NiFe2Cl8 (C2/m) by r²SCAN+U+rVV10 → electron effective mass 19.00 mₑ
CH5MnO4P (Pnma) by r²SCAN+rVV10 → electron effective mass 0.54 mₑ
C6H10O2S (Pnma) by r²SCAN+rVV10 → electron effective mass 2.20 mₑ
Tl4PaSe4 (C2/m) by r²SCAN+rVV10 → electron effective mass 1.10 mₑ
Co8O2(TeO6)(AsO4)2 (P21/c) by r²SCAN+U → electron effective mass 0.57 mₑ
RbMnRu2O8 (P-1) by r2SCAN meta-GGA → electron effective mass 4.80 mₑ
RaLa2H8 (Immm) by r2SCAN meta-GGA → electron effective mass 1.20 mₑ
C6H14N4O2 (C2/c) by r²SCAN+rVV10 → electron effective mass 5.10 mₑ
Li3NpV2S6 (C2/m) by r2SCAN meta-GGA → electron effective mass 25.00 mₑ
La3CeO6 (R-3) by r²SCAN+U → electron effective mass 0.63 mₑ
indium oxyfluoride (InOF) (P41212) by r2SCAN meta-GGA → electron effective mass 0.31 mₑ
C6H20N4Si (P-1) by r²SCAN+rVV10 → electron effective mass 0.80 mₑ
Rb2MgBr4 (I4/mmm) by r²SCAN+rVV10 → electron effective mass 0.36 mₑ
U2AmO6 (P2) by r²SCAN+U → electron effective mass 7.60 mₑ
Cd7ZnTe8 (F-43m) by r²SCAN+rVV10 → electron effective mass 0.10 mₑ
TlCr3S5 (C2/m) by r2SCAN meta-GGA → electron effective mass 2.50 mₑ
C13H8ClF2NO (P-1) by r²SCAN+rVV10 → electron effective mass 3.60 mₑ
C6Br2F4 (P21/c) by r²SCAN+rVV10 → electron effective mass 0.70 mₑ
pyrochlore thulium stannate by r2SCAN meta-GGA → electron effective mass 0.36 mₑ
C12H18Br2 (P21/c) by r²SCAN+rVV10 → electron effective mass 1.70 mₑ
TlFeBr5 (P-1) by r²SCAN+U+rVV10 → electron effective mass 3.30 mₑ
RbFe2SnBr8 (P1) by r²SCAN+U+rVV10 → electron effective mass 22.00 mₑ
Na3PbIn3Br8 (R-3m) by r²SCAN+rVV10 → electron effective mass 0.56 mₑ
MgCdO2 (Pmmn) by r2SCAN meta-GGA → electron effective mass 0.27 mₑ
SrMoSiO5 (C2/c) by r²SCAN+U → electron effective mass 2.50 mₑ
Na3BaSr2BiAs2 (Amm2) by r²SCAN+rVV10 → electron effective mass 0.19 mₑ
wurtzstannite copper zinc silicon selenide by r2SCAN meta-GGA → electron effective mass 0.15 mₑ
K2PdPo2 (Immm) by r²SCAN+rVV10 → electron effective mass 0.33 mₑ
La2CdPdO6 (P21/c) by r2SCAN meta-GGA → electron effective mass 1.70 mₑ
C5H7N3OS (P-1) by r²SCAN+rVV10 → electron effective mass 6.90 mₑ
Rb2Tl3Br5 (C2/m) by r²SCAN+rVV10 → electron effective mass 1.10 mₑ
RaSrTe2 (R-3m) by r²SCAN+rVV10 → electron effective mass 0.38 mₑ